Calculated properties

Cs3VO8C (space group Cm), evaluated at temperature T = 300 K by r²SCAN => lattice thermal conductivity within one 100 nm grain (a) 0.42 W/(m K), lattice thermal conductivity within one 100 nm grain (c) 0.56 W/(m K)
Ba-Rh-Ir-Cu compound BaRhIrCu (space group R3m) by r²SCAN + SOC => magnetic anisotropy constant 0.75 MJ/m³, magnetic anisotropy energy 0.21 meV per magnetic atom